DFT results

| Crystal | Space group | System | Functional | Remark | Result |
|---|---|---|---|---|---|
| L12 NbRu3 | - | Pb-for-Nb substitution (Pb(Nb)), 1 in 8 | hybrid DFT (HSE06) | doubtful | substitution energy 3.1 eV |
| SnTiZr(100) surface | I4/mmm, #139 | 7.9 Å film | DFT (LDA) | doubtful: it includes the strain energy of another functional's geometry | surface energy 2.2 J/m2 |
| As2Cs2HgK2 | R-3m, #166 | neutral Hg antisite on the As site (Hg(As)), 28-atom cell | DD-r2SCANH | doubtful: the k-mesh, or the interpolation on it, may be too coarse | calculated widest gap near the Fermi level 0.916 eV; calculated gap between filled and empty levels 0.916 eV |
| delafossite PdCoO2 | R-3m | neutral Co-on-Pd antisite, 28-atom cell | DFT (r2SCAN) | - | mean outward shift of the defect site's first shell of neighbours -0.065 Å; largest shift of a host atom 0.065 Å |
| Mg2Ni3Si | R-3m, #166 | neutral Si antisite on the Ni site (Si(Ni)), 24-atom cell | DFT (LDA) | - | density of states within about 0.4 eV of the Fermi level 0.438 states/eV per atom |
| ReB2-type ruthenium diboride(10-10) surface | - | 10.0 Å film | DFT (r2SCAN) | - | work function 4.9 eV |
| NaLi3S4 | C222 | - | MACE-MPA-0 (machine-learned potential) | - | bulk modulus 29 GPa |
| Fe3Ti2Zr | P4/mmm, #123 | - | DFT (PBEsol) | - | density of states within about 0.4 eV of the Fermi level 0.582 states/eV per atom |